{"compound": "SiH2Cl2 on clean anatase TiO2(101)", "system": "not dissociated, surface concentration 0.86E14 cm-2", "method": "r2SCAN+rVV10", "remark": "not checked against measurements; at best metastable, as a reacted form is lower in r2SCAN+rVV10", "adsorption energy, negative when adsorption is favourable [eV]": -0.74}
{"compound": "NH3 on the (110) surface of molybdenum precovered with 1.7 (CH3)3CN species per nm²", "system": "slab cell with a surface area of 1.75 nm²", "method": "r2SCAN+rVV10//rev-vdW-DF2", "remark": "the same calculation in rev-vdW-DF2 missed its lab check on clean surfaces", "surface binding energy of the adsorbate, E_b (negative if bound) [eV]": -1.10}
{"compound": "Cl2 adsorbed on H-terminated Si(111), with one H on each top Si atom", "system": "not dissociated, surface concentration 0.87E14 cm-2", "method": "r2SCAN+rVV10", "remark": "not checked against measurements; at best metastable, as a reacted form is lower in r2SCAN+rVV10", "adsorption energy, negative when adsorption is favourable [eV]": -0.23}
{"compound": "pyridine adsorbed on α-cristobalite SiO2(101) with 4.9 F per nm²", "system": "not dissociated, surface concentration 0.61E14 cm-2", "method": "r2SCAN+rVV10", "remark": "not checked against measurements", "adsorption energy, negative when adsorption is favourable [eV]": -0.62}
{"compound": "CH2CHOH/Ru(0001) adsorption system", "method": "rev-vdW-DF2", "remark": "this method missed its lab check", "surface binding energy of the adsorbate, E_b (negative if bound) [eV]": -1.53, "formation energy relative to CH4(g), H2O(g) and H2(g) [eV]": 1.42}
{"compound": "AlMe2(OiPr) adsorbed on bare Ta(110)", "system": "not dissociated, surface concentration 0.81E14 cm-2", "method": "rev-vdW-DF2", "remark": "the same calculation in r2SCAN+rVV10 missed its lab check; counts from the monomer, though the vapour can be largely dimers; at best metastable, as a reacted form is lower in r2SCAN+rVV10", "adsorption energy, negative when adsorption is favourable [eV]": -2.53}
{"compound": "CH3I adsorbed on N/Ti-terminated TiN(100)", "method": "RPBE//rev-vdW-DF2", "remark": "the same calculation in rev-vdW-DF2 missed its lab check", "surface binding energy of the adsorbate, E_b (negative if bound) [eV]": 0.11, "formation energy relative to CH4(g), HI(g) and H2(g) [eV]": 0.85}
{"compound": "AlMeCl2 adsorbed on fluorinated α-Al2O3(0001), with 15.3 bridging F per nm²", "system": "not dissociated, surface concentration 0.73E14 cm-2", "method": "r2SCAN+rVV10", "remark": "not checked against measurements; counts from the monomer, though the vapour can be largely dimers", "adsorption energy, negative when adsorption is favourable [eV]": -0.42}
{"compound": "atomic F adsorbed on AlN(0001), with three F for every four top Al atoms", "system": "coverage 1.00 per nm²", "method": "RPBE-D3//r2SCAN+rVV10", "remark": "not checked against measurements; the slab has an unscreened polarization field; a bond of the surface opens", "adsorption energy, negative when adsorption is favourable [eV]": -2.66, "E(adsorbate/surface) − E(surface) − ½E(F2) [eV]": -1.68}
{"compound": "Rh(acac)3 adsorbed on Rh(111) precovered with 0.6 acac per nm²", "system": "1.57 nm² cell, acac: acetylacetonate", "method": "r2SCAN+rVV10//rev-vdW-DF2", "remark": "the same calculation in rev-vdW-DF2 missed its lab check on clean surfaces; the slab's lower magnetic state isn't used", "surface binding energy of the adsorbate, E_b (negative if bound) [eV]": -3.33, "E_ads − E_ads(clean surface), positive if weaker [eV]": -0.06}
{"compound": "Al(N(CH3)2)Cl2 adspecies on the (110) surface of Al/Rh-terminated RhAl", "method": "rev-vdW-DF2", "remark": "this method missed its lab check", "surface binding energy of the adsorbate, E_b (negative if bound) [eV]": -2.37, "E_f [Al(s)/CH4(g)/NH3(g)/HCl(g)/H2(g) references] [eV]": -2.91}
{"compound": "CH3C(CH2)CH3/Cu(111) adsorption system", "method": "rev-vdW-DF2", "remark": "this method missed its lab check", "surface binding energy of the adsorbate, E_b (negative if bound) [eV]": -0.52, "formation energy referenced to gas-phase CH4 and H2 [eV]": 2.78}